SrCaCo(PO4)2 (P-1) was studied in r2SCAN+U, where its single-crystal elastic constant C44 equals 45.5 GPa, its single-crystal elastic constant C55 equals 41.0 GPa, its single-crystal elastic constant C66 equals 31.3 GPa, its single-crystal elastic constant C14 equals 7.3 GPa, its single-crystal elastic constant C15 equals 11.1 GPa and its single-crystal elastic constant C16 equals 3.2 GPa.
Within r²SCAN, the Ba-Mg-Zn-Sn compound Ba2Mg3ZnSn4 (P-4m2) is found to have an unscreened Drude plasma energy of 4.30 eV, a minimum unscreened plasma energy over polarizations of 0.72 eV, a lowest plasmon excitation energy of 11.15 eV, an absorptance averaged over the solar spectrum in the opaque limit of 46 %, a daylight transmittance of a 10 nm film of 19 % and a hyperbolic window width of 0.84 eV.
Within r2SCAN+rVV10, TlSe2F9 (P-1) is found to have a calculated smallest direct gap including spin–orbit coupling (SOC) of 4.49 eV.
Within r²SCAN, YNi4P2 (yttrium nickel phosphide) (P42/mnm) is found to have a bulk elastic modulus of 182 GPa.